Computed values

| Compound | Space group | System | Method | Remark | Result | experiment |
|---|---|---|---|---|---|---|
| rhombohedral InBPSb | No. 160 | - | PBE+D3(BJ) | - | hole mass (harmonic mean over directions) 0.131 m_e | - |
| thortveitite-type Mg₂As₂O₇ | - | uniaxially strained by +2% along [100], zero transverse strain | GGA-PBE | doubtful | hole mass (harmonic mean over directions) 2.756 m_e | - |
| α-PbO2-type SnO₂ | - | - | GLLB-SC | doubtful | hole mass (harmonic mean over directions) 1.703 m_e | - |
| monoclinic AlGa₂Sc₃N₆ | No. 8 | under an applied pressure of 8 GPa | r²SCAN | - | hole mass (harmonic mean over directions) 0.604 m_e | - |
| Cs4BiTaCl12 | P-3m1 | - | PW91 | - | hole mass (harmonic mean over directions) 2.836 m_e | - |
| Pb3GeTe4 | Cm | at 3 GPa | rev-vdW-DF2 | - | hole mass (harmonic mean over directions) 0.123 m_e | - |
| 24R-SiC | - | +1.5% (0001) biaxial strain | GGA-PBEsol | - | hole mass (harmonic mean over directions) 0.514 m_e; energy relative to the unstrained cell 8.289 meV/atom; mean in-plane stress, positive in tension 8.385 GPa | unstrained SiC (α, P63mc): hole mass = 1 m_e (weighted average) |
| GdGa3O6 | Cm | on the lattice of InGa3O6 | rSCAN | - | hole mass (harmonic mean over directions) 1.313 m_e; largest spin moment on one atom 6.744 μB | - |
| PbZnTe2 | P-4m2 | - | GGA-PBE | doubtful | hole mass (harmonic mean over directions) 0.376 m_e | - |
| CrGaS2I2 | Pmm2 | - | DFT-LDA | doubtful: the gap is so narrow that the bands may be inverted | hole mass (harmonic mean over directions) 1.317 m_e | - |
| pyrargyrite (Ag₃SbS₃) | - | - | GGA-PBE | - | hole mass (harmonic mean over directions) 0.559 m_e | - |
| tetragonal Ti₂SrSnO₆ | No. 99 | - | PBE+U | doubtful | hole mass (harmonic mean over directions) 0.734 m_e | - |
| MoSTe | - | sheet, uniaxial strain of -1% parallel to the shortest primitive vector | GGA-PBE | doubtful | hole mass (harmonic mean over directions) 6.756 m_e | - |
| MgPbGe2N4 | Cm | at 4 GPa | revTPSS | doubtful | hole mass (harmonic mean over directions) 0.672 m_e | - |
| tetragonal CaCu₂SiTe₄ | No. 121 | - | GGA-PBE | - | hole mass (harmonic mean over directions) 0.484 m_e | - |
| hexagonal ZnCdSe₂ | No. 186 | -3% (0001) biaxial strain | GGA-PBEsol | - | hole mass (harmonic mean over directions) 0.181 m_e; energy relative to the unstrained cell 15.09 meV/atom; mean in-plane stress, positive in tension -3.142 GPa | - |
| Li4PCl | R-3m | +2% biaxial strain in the (0001) plane, other dimensions held | DFT-LDA | - | hole mass (harmonic mean over directions) 0.452 m_e; energy relative to the unstrained cell 3.805 meV/atom; mean in-plane stress, positive in tension 1.703 GPa | - |
| orthorhombic SnGeSeTe | No. 26 | +1% (100) biaxial strain | r2SCAN+rVV10 | - | hole mass (harmonic mean over directions) 0.319 m_e; energy relative to the unstrained cell 0.592 meV/atom; mean in-plane stress, positive in tension 0.417 GPa | - |
| tetragonal PbSnLi₂I₆ | No. 123 | - | GGA-PBE | - | hole mass (harmonic mean over directions) 0.054 m_e | - |
| ZnMnS2 | R3m | on the lattice of CdMnS2 | GGA-PBEsol | - | hole mass (harmonic mean over directions) 0.336 m_e; largest spin moment on one atom 4.339 μB | - |
| AgAuRe2O8 | I-4 | - | GGA-PBEsol | doubtful | hole mass (harmonic mean over directions) 2.229 m_e | - |
| CsRbGe2Cl6 | Pm | - | GGA-PBEsol | doubtful | hole mass (harmonic mean over directions) 2.125 m_e | - |
| scheelite-type HfGeO₄ | - | +4.5% [100]/[001] shear strain | r²SCAN | doubtful | hole mass (harmonic mean over directions) 1.360 m_e | - |
| tetragonal WTiO₅ | No. 107 | fixed SnWO₅ cell | GGA-PBE | doubtful | hole mass (harmonic mean over directions) 1.579 m_e | - |